First-principles data

crystal; system; theory; remark; result
SiO2(101) (α-cristobalite) with a surface hydroxyl density of 4.9 nm⁻² in the form of single silanols; "etch step (*NH)(*O)2SiF + H2O(g) → (*O)2SiF(OH) + *NH2 (H2O breaking the Si-N back bond; NH in place of one of the site's O neighbours), 1.63 nm² surface cell"; ωB97M-V//r2SCAN+rVV10; not checked against measurements; "adsorption energy before reaction (negative if bound) -0.54 eV; reaction energy ΔE = E(product) − E(separated reactants), most favorable site found -0.02 eV"
clean Si(001)-2×1; reaction PH3(g) → PH2* + H* (dissociative adsorption) at neighbouring atoms of two dimers in one row (bare Si and bare Si), 2.36 nm² cell; RPBE//r2SCAN+rVV10; not checked against measurements; adsorption energy before reaction (negative if bound) -0.71 eV